Calculated properties

Calculations on Sb replacing Bi in La8Bi3Te4Se (R-3m) (1 in 6) with r²SCAN yield an average DOS within approximately ±0.4 eV of the Fermi level of 0.547 states/eV per atom.
With r²SCAN, we obtain for Mg3Y3IrAgCu (P3) an average DOS within approximately ±0.4 eV of the Fermi level of 0.723 states/eV per atom.
With GFN1-xTB (tight binding), we obtain for a neutral Sn-site vacancy (site 1 of 2) in SnGe7 (Pm) (32-atom cell) an average DOS within approximately ±0.4 eV of the Fermi level of 0.248 states/eV per atom.
With r2SCAN-L, we obtain for a neutral Fe-on-V antisite (site 2 of 3) in V6MoFe (P4/mmm) (32-atom cell) an average DOS within approximately ±0.4 eV of the Fermi level of 0.986 states/eV per atom.